Simulation summary

trigonal CaZn2As2 [P-3m1, No. 164], p-type carriers
functional: r²SCAN with spin–orbit coupling
remark: The undoped crystal's own electrons and holes change the coefficient by 10 μV/K or more up to 10¹⁸ per cm³ at 900 K, and the second set's often at heavier doping and lower temperature too. Those values hang on the gap, and on giving electrons and holes the same relaxation time. r2SCAN usually makes a gap too narrow. HSE06 gives these bands a gap of 1.18 eV
highest power factor over relaxation time (with a coefficient of at least 100 microvolt per K, 300 K): 4.3 ×10¹⁰ W/(m K² s)
highest power factor over relaxation time (with a coefficient of at least 100 microvolt per K, 600 K): 15 ×10¹⁰ W/(m K² s)
highest power factor over relaxation time (with a coefficient of at least 100 microvolt per K, 900 K): 34 ×10¹⁰ W/(m K² s)